Calculated properties

La6GaSi2 (Immm) was studied in r2SCAN, where its bulk elastic modulus equals 42 GPa. Ga₂Y₂GeSi (Amm2, orthorhombic) was studied in r2SCAN, where its mean Bader charge on yttrium atoms equals 1.59 e, its mean Bader charge on gallium atoms equals -0.32 e, its mean Bader charge on germanium atoms equals -1.26 e and its mean Bader charge on silicon atoms equals -1.28 e. carlinite (dithallium sulfide) was studied in r²SCAN+rVV10, where its mean Bader charge on thallium atoms equals 0.48 e and its mean Bader charge on sulfur atoms equals -0.96 e. Cu₂Ni₉Nb (P4/mmm, tetragonal) was studied in r2SCAN, where its elastic tensor component C11 equals 289 GPa, its elastic tensor component C12 equals 169 GPa, its elastic tensor component C13 equals 181 GPa, its elastic tensor component C33 equals 270 GPa, its elastic tensor component C44 equals 130 GPa and its elastic tensor component C66 equals 119 GPa. MgFeIn4 (Pmma) was studied in r2SCAN, where its volume per atom equals 22.1 Å³/atom. La2Ni3Ga (Fmmm) was studied in r2SCAN, where its DOS(EF) equals 0.80 per eV per atom. Sb-121 Mossbauer data on La₅Sb₄S (I4/m, tetragonal) was studied in r²SCAN+rVV10, where its Sb Mössbauer shift δ (w.r.t. InSb) equals 1.07 mm/s, its nuclear quadrupole coupling constant of antimony equals 0.20 mm/s, its EFG tensor eigenvalue Vzz for Sb equals -0.46 ×10²¹ V/m² and its Sb-site field-gradient asymmetry parameter equals 0.05. ThCeN₂Te (I4mm, tetragonal) was studied in HSE06, where its calculated band gap equals 1.59 eV.